Calculated properties

We ran r²SCAN on LaPdGa5 (P4/mmm) and found that its absorption of a small sphere in water (400 to 700 nm) is 14 μm²/μm³ and its absorption of a small sphere in water (700 to 1350 nm) is 4.2 μm²/μm³. We ran r²SCAN on Ni3Zn2P (R-3m) and found that its absorption of a small sphere in water (400 to 700 nm) is 18 μm²/μm³ and its absorption of a small sphere in water (700 to 1350 nm) is 4.3 μm²/μm³.